Within the Wannier-Mott model (on r2SCAN's masses and permittivity), Si2BP [I-42d] is found to have an E_b (Wannier-Mott) of 0.019 eV and a Wannier-Mott exciton radius of 37.3 Å.